{"formula": "Nb4InC2As", "sg": "P-6m2", "xc": "DFT-r2SCAN", "reflectance at 450 nm [%]": 49, "reflectance at 550 nm [%]": 52, "reflectance at 633 nm [%]": 49, "reflectance at 650 nm [%]": 49}
{"formula": "hexagonal Sc3AgAl3Si2", "sg": "P-62m, hexagonal", "xc": "DFT-r2SCAN", "reflectance at 450 nm [%]": 54, "reflectance at 550 nm [%]": 53, "reflectance at 633 nm [%]": 54, "reflectance at 650 nm [%]": 55}
{"formula": "orthorhombic Sc2TiPd5", "sg": "Pbam, orthorhombic", "xc": "DFT-r2SCAN", "reflectance at 450 nm [%]": 46, "reflectance at 550 nm [%]": 48, "reflectance at 633 nm [%]": 49, "reflectance at 650 nm [%]": 48}
{"formula": "tetragonal V2MnNi9", "sg": "P4/mmm, tetragonal", "xc": "DFT-r2SCAN", "reflectance at 450 nm [%]": 69, "reflectance at 550 nm [%]": 69, "reflectance at 633 nm [%]": 67, "reflectance at 650 nm [%]": 67}
{"formula": "orthorhombic MgHf5Rh6", "sg": "Immm, orthorhombic", "xc": "DFT-r2SCAN", "reflectance at 450 nm [%]": 35, "reflectance at 550 nm [%]": 35, "reflectance at 633 nm [%]": 47, "reflectance at 650 nm [%]": 49}
{"formula": "tetragonal Rh2PdZn4", "sg": "I4/mmm, tetragonal", "xc": "DFT-r2SCAN", "reflectance at 450 nm [%]": 53, "reflectance at 550 nm [%]": 57, "reflectance at 633 nm [%]": 57, "reflectance at 650 nm [%]": 57}
{"formula": "orthorhombic Mg2Ge (dimagnesium germanide)", "sg": "Pnma, orthorhombic", "xc": "DFT-r2SCAN", "reflectance at 450 nm [%]": 62, "reflectance at 550 nm [%]": 57, "reflectance at 633 nm [%]": 56, "reflectance at 650 nm [%]": 55}
{"formula": "TiZnGa2", "sg": "P4/mmm", "xc": "DFT-r2SCAN", "reflectance at 450 nm [%]": 54, "reflectance at 550 nm [%]": 53, "reflectance at 633 nm [%]": 50, "reflectance at 650 nm [%]": 50}